First-principles data

compound  case  functional  remark  result
amorphous InZnO_x (In/Zn = 5/1)  O atom (bonded to 3 In at 2.02 to 2.12 Å), sample 7, generated by quenching, no defect introduced  r2SCAN  such values missed their lab check; a learned potential made the glass  ¹⁷O quadrupole coupling C_Q (eQV_zz/h) 4.64 MHz; quadrupolar asymmetry parameter ηQ 0.39
amorphous InZnO_x (In/Zn = 1/2)  O atom (bonded to 1 In and 3 Zn; 3.50 Å from the defect) at an O vacancy holding one H (charge -1; as H on metal; the missing O was bonded to 4 Zn; nearest metals Zn at 1.6 Å, Zn at 1.6 Å, Zn at 1.8 Å, Zn at 2.1 Å and Zn at 3.3 Å)  LAK on r²SCAN geometries  such values missed their lab check; a learned potential made the glass; it may ionize in a larger cell; metals trap two of the electrons, and in HSE06 such forms are almost never as stable as charge +1  ¹⁷O quadrupole coupling C_Q (eQV_zz/h) 1.36 MHz